Bi₂As (bismuth arsenide) (space group C2/m) / r2SCAN+rVV10 / formation energy 0.02 eV per atom
La₃CoC₃ (lanthanum cobalt carbide) (space group P4/mmm) / PBEsol / formation energy 0.12 eV per atom
GdBi₃O₆ (gadolinium bismuth oxide) (space group P1̄) / r2SCAN+rVV10 / formation energy -1.93 eV per atom
NaNiMn₁₂Fe₃W₆O₃₆ (space group P1) / r2SCAN+U / formation energy -2.02 eV per atom
Ag₂Hg₃Se₄ (silver mercury selenide) (space group P4̄3m) / r2SCAN+rVV10 / formation energy -0.12 eV per atom
MgSi₃ (magnesium silicide) (space group P2₁/m) / r2SCAN / formation energy -0.01 eV per atom
Ba₂AgC (barium silver carbide) (space group Cmce) / r2SCAN / formation energy -0.18 eV per atom
Sr2ZnI6 (space group Pc) / r2SCAN / formation energy -1.52 eV per atom
Fe₅B₁₂N₁₂S₅ (space group C2/m) / r2SCAN / formation energy -1.11 eV per atom
KTi₂F₇ (potassium titanium fluoride) (space group I4/mmm) / r2SCAN+U / formation energy -3.55 eV per atom
Mn₂WO₅ (manganese tungsten oxide) (space group Cc) / r2SCAN+U / formation energy -2.14 eV per atom
Co₅Pd₃ intermetallic (space group P4/mmm) / r2SCAN / formation energy 0.06 eV per atom